Simulation summary

Q: What does DD-r2SCANH give for magnesium monosulfide (P4/nmm)?
A: The calculated smallest direct gap is 4.542 eV.

Task: estimate the PET-OMat-S (machine-learned potential) result for PtRh₂Ru (I-4m2).
Answer: shear modulus (Hill average) 142.5 GPa, Young's modulus (Hill average) 361.0 GPa, elastic constant C11 400.8 GPa, elastic constant C12 184.1 GPa, elastic constant C13 188.7 GPa and elastic constant C33 392.3 GPa

Task: estimate the r2SCAN meta-GGA result for ordered Hg₀.₇₅Zn₀.₂₅S₀.₅Te₀.₅ (Pmm2) (biaxial ε_∥ = -1.2%, (001) plane).
Answer: longest distance from S to its first shell of neighbours 2.590 Å and strain normal to the (001) plane 1.692 %

Q: What does WC give for TaSi₅C₆ (P3m1)?
A: The density of states within about 0.4 eV of the Fermi level is 0.183 states/eV per atom.

Task: estimate the DFT (PBEsol) result for NbZr₂YO₈ (I-4).
Answer: static dielectric constant 34.2

Task: estimate the GAM result for PbAl₂Co₂Si (Imma) (with the lattice vectors of Co₂Al₂SiGe).
Answer: calculated band gap 0.00 eV

Q: What does r2SCAN meta-GGA give for InSc₃Cd₂O₈ (R-3m) (biaxial ε_∥ = -3.6%, (0001) plane)?
A: The volume is 12.7 Å³ per atom.

Task: estimate the r2SCAN meta-GGA result for TaAgCs₂Se₄ (Fddd) (+1% uniaxial strain parallel to [010]).
Answer: lowest optical phonon at the zone centre (negative if imaginary) 13.38 cm⁻¹

Q: What does r2SCAN meta-GGA give for Al₃NP₂ (P3m1)?
A: The lowest optical phonon at the zone centre (negative if imaginary) is 99.88 cm⁻¹.

Task: estimate the DFT (PBEsol) result for HgBe3S3Se (R3m) (-2% uniaxial strain along [11-20]) (remark: doubtful).
Answer: mean electronic relative permittivity 6.666 and long-wavelength refractive index (mean over directions) 2.582

Task: estimate the HISS result for orthorhombic perovskite yttrium indate (sheared by +0.75% between the [001] and [010] axes).
Answer: calculated smallest direct gap 5.190 eV

Q: What does DFT (PBEsol) give for GaAuYMg (F-43m) (+2% strain along the [110] axis, no transverse cell relaxation)?
A: The mean Fermi velocity is 8.229 10⁵ m/s, the energy relative to the unstrained cell is 3.235 meV/atom and the uniaxial stress, positive in tension is 2.489 GPa.